Calculated properties

According to DFT-PBEsol, AcGaGe (Imma) has a formation enthalpy of -0.7 eV atom⁻¹.

At the HSE06+D3 level, Hg3SiO2F6 (P-3m1) shows a net spin moment of 0.0 μB per atom.

At the DFT-r2SCAN level, Li2SeO4 (I-42d) shows a net spin moment of 0.0 μB per atom.

According to DFT-PBEsol, Ga4PSb3 on GaInAs2 (ε = +2.5%) with cation-first stacking has a magnitude of the barrier strain of 1.29 %.

According to HSE06+D3, Al3AsTe3 (Cm) has a calculated minimum direct band gap of 1.24 eV, a density of 4.67 g/cc and an energy above the lowest-energy combination of other phases of 13 meV/atom.

According to r2SCAN+rVV10, a (001)-oriented GaZrS surface (P4/nmm) has an E_surf of 0.7 J/m².

At the RPBE level, the (201) surface of Sm2Pd2Pb (P4/mbm) shows a DFT-RPBE N2 dissociation barrier relative to the adsorbed molecule of 2.15 eV, an activation barrier Ea for dissociating gaseous N2 on the surface, calculated with the RPBE functional of 1.99 eV, a DFT-RPBE energy of side-by-side N2 dissociation products of 0.62 eV, a N2 dissociation TS energy (RPBE) of 1.99 eV and a RPBE E_ads(N2, molecular) of -0.16 eV.

According to DFT-HSE06, Be4AsTe2I (I-4) has a calculated VBM–CBM gap of 2.2 eV.

According to DFT-HSE06, InF3 (R-3c) has a calculated VBM–CBM gap of 6.5 eV. In the lab, it shows a band gap of 8.2 eV.

According to DFT-r2SCAN, Si: the Si(001) surface with 1 Hf, 1 N and 1 H added, and 1 Si removed, structure 313e13 has an energy relative to the starting structure of -1.29 eV.

At the VASP (PBEsol, Makov-Payne) level, fourfold F in ZrO2 at Δμ(O) = −2 eV shows a first-electron thermal trap depth below the CBM of 0.000 eV, a first-electron relaxation energy of 0.000 eV and an EB of 0.000 eV.

According to VASP (PBEsol with hybrid band edges), SnS with 10^20.1 sodium dopant atoms per cubic centimetre, synthesized at 420 °C with the anion share set to 1 has a base-10 logarithm of the hole concentration per cm³ of 20.10, a common logarithm of the compensating charge per cubic centimetre of 15.1, a log10 of the solubility limit in cm⁻³ of 20.05 and a supersaturation of the dopant of 0.0175 eV.